formula; symmetry; case; theory; remark; result
gaseous RuF; -; name: ruthenium monofluoride; ωB97X-D3(BJ); -; R_Ru–F 1.915 Å
AlIr; Pm-3m, no. 221; freestanding [110]-oriented nanowire, 0.49 nm in diameter,, 6 atoms per unit cell, composition Al3Ir3; r²SCAN; "this method missed its lab check on elements' work functions; magnetic here, unlike the bulk, perhaps spuriously"; work function 4.57 eV
4H-SiC(000-1) covered with H; -; neutral Al atom on Si's site, cell cross-section 0.98 nm² parallel to the surface; r2SCAN+rVV10; -; "Bader charge of the Al atom (in the second atomic layer) 2.40 e; Bader charge of the Al atom (in the fourth atomic layer) 2.40 e; Bader charge of the Al atom (in the sixth atomic layer) 2.40 e"
amorphous oxide with a metal composition of In:Ga:Zn = 2:1:2; -; In atom (bonded to 5 O at 2.04 to 2.26 Å), undefected host, quenched structure no. 3; HSE06 on r2SCAN geometries; "such values missed their lab check, which had only other elements; a learned potential made the glass"; C_Q(¹¹⁵In) 320 MHz
hydroxylated m-ZrO2(-111) surface (4.5 bridging OH/nm²); -; reaction O-H* + Hf(OtBu)4 → O-Hf(OtBu)3* + tBuOH (Hf(OtBu)4 = tetrakis(tert-butoxo)hafnium), in-plane cell area 1.33 nm², pressure of the gas 10 Pa; transition-state theory on r2SCAN+rVV10; this method missed its lab check on sticking probabilities; log10 of the probability of reaction per gas-surface collision at 250 °C 0.0
*CH3C(O)O → *CH3CO + *O over Ir(111); -; -; r2SCAN+rVV10//rev-vdW-DF2; not checked against measurements; reaction energy for separately adsorbed reactants and products 0.37 eV
clean GaN(10-10); -; gain peak (mostly the N-H stretch of NH bonded to three Ga) in the infrared difference spectrum (after less before, reacting groups only, field normal to the surface, 20 cm-1 line width) of the step H2O(g) → OH* + H* (at two bonded surface atoms (bare Ga and bare N)), 1.3 nm² cell; r2SCAN+rVV10; the product may have lower forms; harmonic frequency ω 3418 1/cm
gas-phase dissociative electron attachment e⁻ + ZnCl(NMe2) → ZnCl⁻ + NMe2; -; -; PBE0-D3(BJ)//ωB97X-D3(BJ); not checked against measurements; 0 K thermochemical threshold energy 0.61 eV
AlMe2Cl adsorbed on amorphous SiO2 with 4.1 Si-CH3 per nm²; -; coverage 0.69 per nm², intact; r2SCAN+rVV10; "not checked against measurements; one small patch, and a learned potential made the glass; counts from the monomer, though the vapour can be largely dimers"; E_ads (negative for stable adsorption) -0.99 eV
amorphous Al2O3 with 7.2 OH per nm²; -; thiophene adsorbed, 1.11 nm² cell, gas at 10 Pa; transition-state theory on optB88-vdW//r2SCAN+rVV10; "not checked against measurements; includes a surface proton's move; one patch of a glass that a learned potential made; the slab has a lower form"; log10 of the equilibrium site occupancy (fraction of sites) by the intact molecule at 250 °C, neglecting reactions -5.0
bixbyite yttrium sesquioxide; -; V_O center, charge 0, atom: Y with 5 O at 2.22 to 2.35 Å, 2.3 Å from the defect; r2SCAN ΔSCF; such values missed their lab check, which had only other elements; "Y 3d BE shift referenced to the same crystallographic site in the pristine host -0.62 eV; Y 3d BE shift referenced to the mean over Y sites in the pristine host -0.65 eV; Y 3d BE shift due to initial-state effects, relative to the same lattice site in the pristine bulk -0.06 eV; final-state term of the Y 3d CLS (referenced to the equivalent site in the defect-free bulk) -0.56 eV"
organosilicate glass (SiCOH) with one methyl group to three Si (modelled as Si30C10O55H30); -; reaction Si-CH3 + NH3 → Si-NH2 + CH4 of one molecule with one Si-CH3 bond, at one 1.83 Å bond picked as typical, with the attacked Si bonded to 3 O and 1 C, and the leaving C to 3 H and 1 Si at angles of 110°, 111° and 111° to the bond; rev-vdW-DF2 on r2SCAN+rVV10 geometries; "barely checked against measurements; the glass is a bond-switching model; probably about 0.2 eV too low, to judge by coupled cluster on molecules"; "reaction barrier measured from the free molecule and the empty glass 2.03 eV; E_a (from the molecule's lowest state next to the bond) 2.40 eV"
gas-phase dissociative electron attachment e⁻ + BCl3(NMe3) → BCl3⁻ + NMe3; -; -; PBE0-D3(BJ)//ωB97X-D3(BJ); not checked against measurements; 0 K thermochemical threshold energy 0.71 eV
polar orthorhombic (Pca21) HfO2 with Ni on 6.25% of the cation sites and compensating vacancies on 3.12% of the O sites; -; stress-free, one quasi-random Hf30Ni2O62 cell, single domain, axis 1 the long one and 3 along the polarization as counted from fluorite; HSE06; not checked against measurements; "piezoelectric tensor element e33 -0.80 C/m2; piezoelectric tensor element e31 -1.20 C/m2; piezoelectric tensor element e32 -1.06 C/m2; piezoelectric tensor element e15 -0.14 C/m2; piezoelectric tensor element e24 0.53 C/m2"
amorphous InGaZnO4 of low density (5.53 g/cm³); -; O atom (bonded to 1 In and 2 Ga at 1.88 to 2.04 Å), defect-free, quenched sample 6; HSE06 on r2SCAN geometries; "such values missed their lab check; a learned potential made the glass"; ¹⁷O quadrupolar coupling constant C_Q 6.51 MHz
Cl at the Σ13 (510)[001] symmetric tilt grain boundary in bcc Mo; -; one solute atom per 0.76 nm²; RPBE; the same calculation in r2SCAN missed its lab check; energy change on moving the solute from a substitutional site in bulk Mo to the most stable segregation site -2.27 eV